Simulation summary

Crystal & Space group & Case & Method & Ionization energy [eV] \\
\hline
(110)-oriented Sc2InAlN4 surface & P4/mmm & 8.9 Å film & r2SCAN+D3(BJ)-ATM & 3.96 \\
AuI & C2/m & ultrathin sheet, 2 layers & HSE06+D3(BJ) & 5.45 \\
(10-10)-oriented Ba2MgF6 surface & P-3m1 & 9.9 Å film & optB88-vdW & 6.02 \\
alpha-quartz GeO2 & P3121 & (10-11) surface, 6.9 Å film & HISS & 9.56 \\